Hf4SnC2As [P-6m2]; MACE-MPA-0 (machine-learned potential); E_form: -0.91 eV/atom
Y3Sc2InN6 [Cmmm]; PBEsol; minimum optical phonon frequency ω_min at the Γ point (imaginary modes negative): -101.8 1/cm